Calculated properties

According to LC-ωPBE-D3(BJ)/SMD//B3LYP-D4, the aqueous cleavage of the Si-N bond of Si(NHSiH3)3-NH2 (a cluster model of silicon nitride) by water (helped by H2PO4⁻) (3 further explicit waters, etchant at 1 mol/L, an alternative to the lowest path found, associative path) (remark: this method missed its lab check; ωB97M-V's Si-N barriers are far below those from measured etch rates) has a ΔG‡ at 25 °C (maximum rise in G from the reactants or any prior minimum) of 69.5 kJ mol⁻¹.

According to HSE06 + transition-state theory with a kT/h prefactor, oxygen atom at a regular site near the amorphous Al2O3/amorphous InGaZnO4 interface (5.1 Å into the amorphous Al2O3 from interface 2, total charge +1, reaction: O-H → H on another O, sought towards the channel's middle) (remark: one path at one site in one model; not checked against measurements) has a log10(k_rev/s⁻¹) with zero-point energy correction at 125 °C of -0.2 and a log10(k_rev/s⁻¹) with zero-point energy correction at 400 °C of 5.4.

At the r2SCAN on r2SCAN+rVV10 geometries level, Ta_Al at the 180° (11-20) domain wall in wurtzite AlN (wall: armchair IDB, defect charge: +2, wall area per defect: 107 Å²) (remark: not checked against measurements; uncorrected for its images' field, which can attract the wall) shows a defect binding energy at the domain wall, where positive values favour binding of 0.015 eV and an abs(ΔE) between the two domains of 0.000 eV.

At the rev-vdW-DF2 level, Ir(CH2CHCH2) adsorbed on Si-terminated IrSi(011) (axes b < a < c) shows a shortest Ir-Si distance (adsorbate Ir, surface Si) of 2.28 Å, a shortest iridium-iridium bond from adsorbate to surface of 2.75 Å, a r_max(Ir–C), adsorbate-internal bonds of 2.19 Å, a C-H bond length of the adsorbed species of 1.09 Å and a C–C bond length in the adsorbate of 1.43 Å.

At the HSE06-D3(BJ)//r2SCAN+rVV10 level, the reaction O-SiH(NMe2)2* + N2O → O-Si(NMe2)2(OH)* + N2 (oxidant's insertion; following O-H* + SiH(NMe2)3 → O-SiH(NMe2)2* + HNMe2; the grafted Si is bonded to one O of the surface) on alpha-cristobalite SiO2 (101) surface, single silanol coverage 4.9 /nm² (periodic surface cell, 1.63 nm²) (remark: not checked against measurements) shows an adsorption energy before reaction (negative if bound) of -0.31 eV, a ΔE_rxn from the separated reactants to the separated products of -4.09 eV, a reaction energy ΔE, separated reactants → separated products, at the most favorable site found of -4.28 eV, an E_rxn with the gaseous product still adsorbed, relative to the separated reactants of -4.25 eV and an energy required to desorb the gaseous product of 0.17 eV.

According to RPBE//rev-vdW-DF2, an adsorbed F atom on the Si-terminated PtSi(011) surface (axes b < a < c) (remark: the same calculation in rev-vdW-DF2 missed its lab check) has an adsorption energy E_ads (negative = bound) of -5.30 eV and a formation energy relative to HF(g) and H2(g) of -1.62 eV.

At the rev-vdW-DF2 level, MoO2Cl2 adsorbed on Mo(110) precovered with 10.7 H per nm² (1.12 nm² cell) (remark: the layer rearranges into a higher form than its reference, and a lower one may exist; it may split as it lands) shows a shortest molybdenum-molybdenum bond from adsorbate to surface of 2.29 Å, a shortest Cl-Mo distance (adsorbate Cl, surface Mo) of 2.67 Å, a shortest O-Mo distance (adsorbate O, surface Mo) of 2.09 Å, a r_max(Mo–Cl), adsorbate-internal bonds of 2.51 Å and a r_max(Mo–O), adsorbate-internal bonds of 2.16 Å.

According to DFT-HSE06, a Fe(i) center in m-HfO2 (in the lowest-lying minimum on its diffusion path) (remark: not checked against measurements) has a relaxation volume ΔV_rel of the 0 charge state of 6.8 Å^3.

At the scalar-relativistic CCSD(T) level, a neutral Si atom interacting with a neutral I atom in vacuum (head-on impact, CM-frame energies, lowest electronic state obtained) (remark: not checked against measurements) shows a closest-approach distance at 1000 eV of 0.563 Å.

At the r2SCAN+rVV10//rev-vdW-DF2 level, MoOCl3* → MoCl3* + O* on the Si-terminated tetragonal MoSi2(112) surface (remark: this method puts whole depositions too far uphill) shows an energy change of the surface reaction, each species adsorbed on its own of -1.16 eV.

According to r2SCAN-D4/SMD//B3LYP-D4, Si–N bond cleavage in Si(OH)3-NHBH2 (a cluster model of SiBN) by HF2⁻ in aqueous solution (1 M etchant, 3 more waters treated explicitly, associative channel) (remark: this method missed its lab check; in ωB97M-V/SMD it lies below a neighboring minimum, so is no barrier from that side) has a Gibbs free energy change from the isolated reactants to the second transition state (hydrogen transfer) at 25 °C of 54.7 kJ mol⁻¹.

At the DFT-r2SCAN level, monoclinic Hf0.5Zr0.5O2, space group P21/c, doped with barium (3.12% of cation sites) and containing 1.56% compensating oxygen vacancies (cell and ions relaxed to zero stress, single Zr16Hf15BaO63 SQS cell) (remark: not checked against measurements) shows a ⟨ε∞⟩ of 4.69.

According to r2SCAN + harmonic transition-state theory, near-interfacial V_O in an amorphous Al2O3/InGaZn4O7 bilayer, both layers amorphous (1.3 Å into the amorphous Al2O3 from interface 2, total charge +1, reaction: H in the O vacancy → the vacancy + H on a nearby anion) (remark: one path at one site in one model; only H's modes are counted; no tunnelling; not checked against measurements) has a KIE (kH/kD) of the forward reaction at 125 °C of 2.1 and a KIE (kH/kD) of the forward reaction at 400 °C of 1.7.

According to DFT-HSE06, tetragonal (P42/nmc) HfO2 with Y on 6.25% of the cation sites, Ti on 3.12% of the cation sites and compensating vacancies on 1.56% of the O sites (stress-free, one quasi-random Hf29Y2TiO63 cell) (remark: not checked against measurements; the tetragonal cell is distorted, and is tetragonal only on average) has a ⟨ε∞⟩ of 4.42.

According to r2SCAN+rVV10+SOC, an adatom of Sn on free-standing monolayer SnO (remark: such values missed their lab check) has a (2+/1+) CTL above the VBM of -0.20 eV, a (2+/1+) CTL below the CBM of 3.60 eV, a defect level ε(+2/+1) with respect to the vacuum level of -6.06 eV, a (1+/0) CTL above the VBM of 1.51 eV, a donor ionization energy (1+/0) of 1.89 eV and a defect level ε(+1/0) with respect to the vacuum level of -4.35 eV.

According to transition-state theory on rev-vdW-DF2//r2SCAN+rVV10 (no better than guessing on published processes), the initial uptake of HfCl4 after the inhibitor benzotriazole (100 Pa; a full layer wherever it stays) on uncovered W(110) vs. NH2/NH-terminated amorphous Si3N4 (4.3 and 4.3 per nm² respectively) (at 10 Pa precursor) (remark: this method missed its lab check on sticking probabilities; first steps on ideal surfaces, not a film's selectivity; one patch of a glass that a learned potential made; the slab has a lower form; this approach missed its lab check on selectivity; uptake on Si3N4 is rough; uptake on W(110) may be too high) has a log10 of the W(110)/Si3N4 uptake rate ratio at 150 °C of 23.4.

At the r2SCAN-D4/SMD//B3LYP-D4 level, the aqueous cleavage of the Sb-O bond of Sb(OH)2-OSb(OH)2 (a cluster model of the native oxide of a III-V compound of Sb) by acid hydrolysis with H3O⁺ (1 M etchant, 3 more waters treated explicitly, associative channel) (remark: this method missed its lab check; probably too high, as the hydronium must stay beside the bond) shows a ΔG of the product complex vs. separated reactants (25 °C) of 14.3 kJ mol⁻¹.

At the scalar-relativistic r2SCAN level, a neutral Ne atom interacting with a neutral I atom in vacuum (lowest-energy electronic state found) shows a HOMO energy at 1.8 Å of -5.51 eV, a HOMO energy at 2 Å of -6.49 eV, a HOMO energy at 2.2 Å of -6.70 eV, a HOMO energy at 2.4 Å of -6.80 eV, a HOMO energy at 2.6 Å of -6.87 eV and a HOMO energy at 2.8 Å of -6.92 eV.

At the harmonic transition-state theory on r2SCAN+rVV10//rev-vdW-DF2 level, the reaction Ru(dmbd)(CO)* → Ru(dmbd)* + CO* on Ru(0001) (dmbd: 2,3-dimethylbutadiene) (remark: the same calculation in rev-vdW-DF2 missed its lab check on barriers) shows a lg(k_fwd/s⁻¹) at 200 °C of 8.8, a lg(k_fwd/s⁻¹) at 300 °C of 9.6, a lg(k_fwd/s⁻¹) at 400 °C of 10.2 and a common logarithm of the rate constant of the back reaction in s⁻¹ per site, at 300 °C and unit coverages of 9.2.

At the rev-vdW-DF2 on r2SCAN+rVV10 geometries level, Cu on free-standing pristine 1L 1H-WSe2 under +2% biaxial strain (tensile) (remark: the same calculation in r2SCAN+rVV10 missed its lab check) shows a binding energy at the most stable site, relative to the free atom (positive = bound) of 0.96 eV and a ΔETS for atom permeation, referenced to the gas-phase atom of 0.64 eV.

At the DFT-HSE06 level, interstitial H near the interface of Al2O3 on Al0.25Ga0.75N(0001) (4.6 Å into the Al0.25Ga0.75N from interface 1, the Ga face, (0001), of Al0.25Ga0.75N against Al2O3, bonded to 1 N at charge +1, bonded to 1 Al + 2 Ga at charge -1) (remark: one site in one model; one charge is only metastable; the H stays a proton, with its electrons on the stack's own atoms; this method missed its lab check) shows a thermodynamic charge transition level ε(+1/0) referenced to the Al0.25Ga0.75N valence band maximum of 3.78 eV, a trap depth below the Al0.25Ga0.75N conduction band edge, +1/0 transition of -0.07 eV, a +1/0 trap level above the valence band edge of amorphous Al2O3 of 3.99 eV and a depth of the (+1/0) defect level below the conduction band edge of amorphous Al2O3 of 1.45 eV.

According to DFT-r2SCAN, an O atom (bonded to 2 In, 1 Ga and 1 Zn; 3.07 Å from the defect) at an O vacancy (charge +2; the missing O was bonded to 3 In; nearest metals In at 2.2 Å, In at 2.2 Å, In at 2.7 Å, In at 3.4 Å and In at 3.6 Å) in amorphous In-Ga-Zn-O (In:Ga:Zn = 3:1:1) (remark: not checked against measurements; a learned potential made the glass; includes a lasting rearrangement of the glass; without the cell's charged background, about 0.2 eV higher per unit of positive charge; with the core hole its sign may differ) has an initial-state contribution to the O 1s binding energy shift from the average over O atoms in the defect-free film of 0.33 eV and an initial-state ΔBE(O 1s) vs. the same atom without the defect of 0.31 eV.

At the ωB97M-V//ωB97X-D3(BJ) level, the gas-phase dissociative electron attachment e⁻ + MoO(OMe)2 → MoO(OMe)⁻ + OCH3 (remark: not checked against measurements; a ground state's spin is unsure) shows a thermochemical onset at 0 K of 2.83 eV.

At the rev-vdW-DF2 level, substitutional N at a site 4.1 Å below the Cu(111) surface (optimized geometry has N off its nominal site) shows a z(N) − z(top atoms of clean surface) of -5.09 Å, an off-site displacement of N of 1.67 Å, a distance between N and the closest Cu atom of 1.90 Å, a Bader charge on N of -1.03 e and a maximum displacement of the host atoms of 0.13 Å.